With r2SCAN meta-GGA, we obtain for Ca_Hf–C_O in baddeleyite-type HfO2 (q = +2, 3-fold coordinated O site, host O–Hf bond lengths 2.04–2.14 Å) (remark: such values missed their lab check) an O 1s binding energy shift relative to defect-free bulk in the initial-state approximation (single atom 1.6 Å from the defect centre) of 2.58 eV, an O 1s binding energy shift relative to defect-free bulk in the initial-state approximation (single atom 2.0 Å from the defect centre) of 2.66 eV, an O 1s binding energy shift relative to defect-free bulk in the initial-state approximation (single atom 2.3 Å from the defect centre) of 0.23 eV, an O 1s binding energy shift relative to defect-free bulk in the initial-state approximation (single atom 2.4 Å from the defect centre) of 0.09 eV, an O 1s binding energy shift relative to defect-free bulk in the initial-state approximation (single atom 2.9 Å from the defect centre) of -0.12 eV and an O 1s binding energy shift relative to defect-free bulk in the initial-state approximation (single atom 3.1 Å from the defect centre) of 0.43 eV.